CaCuP in I41md by r2SCAN -> wavelength at the reflectance minimum 480 nm, reflectivity at the dip wavelength 35 %
CaNiCuAs2 in I-4m2 by r2SCAN -> wavelength at the reflectance minimum 400 nm, reflectivity at the dip wavelength 33 %
Ca2Mn2Si2C in I4/mmm by r²SCAN+rVV10 -> wavelength at the reflectance minimum 410 nm, reflectivity at the dip wavelength 42 %
Ca$_{2}$Ni$_{2}$Zn$_{3}$ in C2/m by r2SCAN -> wavelength at the reflectance minimum 480 nm, reflectivity at the dip wavelength 49 %
Cu$_{4}$GaZn$_{3}$ in P4/mmm by r2SCAN -> wavelength at the reflectance minimum 620 nm, reflectivity at the dip wavelength 44 %
Ir$_{4}$ScZnZr$_{2}$ in R-3m by r2SCAN -> wavelength at the reflectance minimum 430 nm, reflectivity at the dip wavelength 41 %
CuTi$_{2}$W in Fm-3m by r2SCAN -> wavelength at the reflectance minimum 480 nm, reflectivity at the dip wavelength 51 %
ScMgNiRh in F-43m by r2SCAN -> wavelength at the reflectance minimum 450 nm, reflectivity at the dip wavelength 34 %